First-principles data

diffusion of the N vacancy along the Σ11 (113)[1-10] symmetric tilt grain boundary in rock-salt TiN was studied in GGA-PBEsol (remark: not checked against measurements), where its E_seg relative to the same defect in bulk TiN (negative = bound) equals 0.07 eV.